Simulation summary

Task: estimate the HSE06 result for a (010) film of Au6Ag5Sn (about 9 Å thick ({11-20} on the underlying hexagonal axes), with Pd for the outermost Ag).
Answer: workfunction 4.88 eV

Task: estimate the PBEsol result for a (100)-oriented film of Mn1 Pd1 Si2 Y1 (about 8 Å thick, with Cu for the outermost Mn).
Answer: workfunction 4.21 eV

Task: estimate the BLYP result for Al1 Ga8 Pd6(0001) surface in R-3 (10.3 Å film).
Answer: workfunction 3.96 eV

Q: What does PBEsol give for Mg2 Si1 Sn1 Sr1 in I4mm?
A: The computed electronic band gap is 0.00 eV.

Q: What does r²SCAN+D3(BJ) give for a neutral S-on-Sb antisite in SbSBr in Pnma (24-atom cell)?
A: The mean radial shift ⟨Δr⟩ of the defect's first neighbours (negative if inward) is 0.032 Å and the largest atomic shift in the host crystal is 0.295 Å.

Task: estimate the r²SCAN+rVV10 result for Pb substituting for S (site 3 of 3) in TiS3 in P21/m (1 in 24).
Answer: a-axis lattice constant 5.089 Å, lattice parameter b 3.376 Å, cell length c 8.916 Å, mean dopant-site bond length (CN = 4) 2.896 Å and relative change in mean atomic volume 2.420 %

Task: estimate the MACE-MPA-0 (machine-learned potential) result for Fe4Sb4Se3S in P1.
Answer: average volume per atom 17.7 Å3/atom

Task: estimate the PBEsol result for a Rb_Sr center (site 2 of 3) in Fe1 Mn2 O9 Sr3 in P3m1 (1 in 9).
Answer: DOS near EF (about ±0.4 eV) 0.307 states/eV per atom, spin polarization around the Fermi energy 25.01 %, cell spin magnetic moment 11 μ_B and largest local magnetic moment (spin contribution) 2.530 μ_B

Task: estimate the r²SCAN+D3(BJ) result for the (010) surface of CdZnO2 in Cmc21 (12.6 Å film).
Answer: computed electronic band gap 0.33 eV

Task: estimate the PBEsol result for a Ga_Cr center in C15 NbCr2 (1 in 16).
Answer: DOS near EF (about ±0.4 eV) 0.978 states/eV per atom

Q: What does HSE06 give for a S_As center (8-fold site) in As5 Nb4 Rh5 in I-4 (1 in 15) (remark: doubtful: it includes the strain energy of another functional's geometry)?
A: The ΔE_sub is 1.00 eV.

Task: estimate the r2SCAN result for scheelite-type CaWO4(101) surface (14.2 Å film).
Answer: surface energy γ 0.70 J/m^2

Task: estimate the SCAN+rVV10 result for a Te_Cu center (site 2 of 2) in enargite-type Cu3PSe4 (1 in 12) (remark: doubtful: it includes the strain energy of another functional's geometry).
Answer: ΔE_sub 2.23 eV

Task: estimate the PET-MAD-S 1.6 (machine-learned potential) result for a neutral Pd_In center in Ge1 In1 Pd5 in P4/mmm (28-atom cell, from the pure elements).
Answer: defect formation energy 1.99 eV

Q: What does HSE06 give for Se substituting for Br in Cs2TlTiBr6 in I4/mmm (1 in 18)?
A: The ΔE_sub is 1.39 eV.

Q: What does r2SCAN give for Al1 As3 B3 N1 in Amm2?
A: The bulk elastic modulus is 141 GPa.

Q: What does HSE06 give for Ba1 Cr1 F8 Sr2 in P-1?
A: The a-axis lattice constant is 4.241 Å, the lattice parameter b is 5.831 Å and the cell length c is 8.238 Å.

Task: estimate the vdW-DF3-opt2 result for the (001) surface of NaSnF2Cl in P21/m (7.7 Å film).
Answer: computed electronic band gap 3.49 eV

Task: estimate the HSE06+D3(BJ) result for ordered ZrW0.5Mo0.5S4 in Pmm2.
Answer: DOS near EF (about ±0.4 eV) 0.314 states/eV per atom

Task: estimate the HSE06 result for a F_P center in chalcopyrite MgGeP2 (1 in 20).
Answer: cell length c 10.35 Å, mean dopant-site bond length (CN = 4) 2.439 Å and relative change in mean atomic volume -1.887 %

Task: estimate the r2SCAN result for C1 Y3(11-20) surface in R-3m (5.3 Å film).
Answer: surface energy γ 1.26 J/m^2

Task: estimate the r2SCAN result for Ga4 In1 Te7 in Pmn21.
Answer: formation energy -0.34 eV atom⁻¹

Q: What does HSE06 give for a neutral V_Se center in ordered PuSe0.25S0.75 in Pm-3m (32-atom cell)?
A: The cell spin magnetic moment is 96.7 μ_B and the largest local magnetic moment (spin contribution) is 5.215 μ_B.

Q: What does MACE-MPA-0 (machine-learned potential) give for a P_As center (5-fold site) in As4 Ca2 Ni3 in P4mm (1 in 16)?
A: The ΔE_sub is -0.47 eV.

Task: estimate the PBEsol result for the (11-20) surface of KTaO3 in R-3 (8.1 Å film).
Answer: surface energy γ 0.58 J/m^2

Task: estimate the r2SCAN result for a neutral Li_i center in Cu1 Fe4 Mn1 O8 in F-43m (28-atom cell).
Answer: DOS near EF (about ±0.4 eV) 0.412 states/eV per atom, spin polarization around the Fermi energy 36.97 %, cell spin magnetic moment 48.6 μ_B and largest local magnetic moment (spin contribution) 4.108 μ_B

Task: estimate the HSE06 result for a neutral V_Ca center in Ca1 Y1 Zn4 in Immm (24-atom cell).
Answer: DOS near EF (about ±0.4 eV) 0.535 states/eV per atom

Task: estimate the LDA result for Ge2 Ti1 Zr2(100) surface in P4/mbm (10.4 Å film) (remark: doubtful: it includes the strain energy of another functional's geometry).
Answer: surface energy γ 2.47 J/m^2

Task: estimate the rMS-RPBEl result for Bi substituting for As in Pa3As4 in I-43d (1 in 16).
Answer: DOS near EF (about ±0.4 eV) 1.598 states/eV per atom

Task: estimate the PBEsol result for Rh3 Ru1(311) surface in Pm-3m (9.1 Å film).
Answer: DOS near EF (about ±0.2 eV) 1.533 states/eV per atom

Q: What does PBEsol give for a Si_As center (site 4 of 4) in Al1 As4 B3 in R3m (1 in 16)?
A: The ΔE_sub is 0.00 eV.

Q: What does HSE06 give for In1 Mg1 Sr3(010) surface in Cmcm (11.0 Å film)?
A: The workfunction is 2.52 eV.